DFT results

Within HSE06 hybrid DFT, BaAgIn2Ge (barium silver indium germanide) [#44] is found to have a calculated E_gap of 0.0 eV.
Within PET-OMAD-S (machine-learned potential), ZnBAlS4 [#82] is found to have a lowest zone-centre optic mode frequency (negative when imaginary) of 117.5 1/cm, a direction-averaged lattice contribution to the thermal conductivity at 300 K of 11.38 W/(m K), a lattice thermal conductivity perpendicular to the c axis at 300 K of 10.19 W/(m K), a phonon thermal conductivity along the c-axis at 300 K of 13.77 W/(m K) and a mean κ_lat of the monoisotopic crystal at T = 300 K of 11.65 W/(m K).
MoSi2-type PdZr2 was studied in DFT-LDA (remark: doubtful: the cell isn't fully relaxed), where its average DOS within approximately ±0.2 eV of the Fermi level equals 1.579 states/eV per atom and its average vF equals 2.415 10⁵ m/s.
Within rev-vdW-DF2, dehydroxylated pyrophyllite (Al2Si4O11) [P-1] is found to have a calculated E_gap of 4.2 eV.
Within AM05, Pt3Cd [Pm-3m] (remark: without LO-TO splitting) is found to have a highest optical phonon frequency at Γ of 196 1/cm.
Within MACE-MPA-0+D3(BJ) (machine-learned potential), Zn3Mg2Se3Te2 [#8] is found to have a G_Hill of 18.38 GPa, an E_VRH of 49.22 GPa, an isotropic Poisson ratio (VRH) of 0.339, a polycrystalline P-wave velocity of 4.032 km/s, a polycrystalline transverse sound velocity of 1.991 km/s and a Debye temperature derived from elastic moduli of 223.5 K.
SnZnSeO6 [#149] was studied in DD-RSH-CAM, where its calculated E_gap equals 4.4 eV.
intermetallic LaZr2Ni [#123] was studied in r2SCAN+rVV10, where its formation energy equals 0.0 eV per atom.
Within HISS, inverse Heusler Fe2CoSi [F-43m] (-0.75% biaxial strain in the (001) plane) (remark: doubtful: the cells may be in different spin or electronic states, so their differences needn't come from the stated change) is found to have an average volume per atom of 12 A^3/atom.
Ca2Cu [I4/mmm] was studied in SevenNet-0 (machine-learned potential), where its G_Hill equals 14.36 GPa, its E_VRH equals 37.34 GPa, its elastic constant C11 equals 54.61 GPa, its elastic constant C12 equals 21.19 GPa, its elastic constant C13 equals 21.54 GPa and its elastic constant C33 equals 44.42 GPa.
Within DFT (PBEsol), intermetallic MgSc2In [#123] (remark: without LO-TO splitting) is found to have a highest optical phonon frequency at Γ of 267 1/cm.
Within r2SCAN meta-GGA, Ni2GeO4 [Fd-3m] (+2% biaxial strain in the (001) plane, other dimensions held) (remark: without LO-TO splitting) is found to have a highest optical phonon frequency at Γ of 700 1/cm.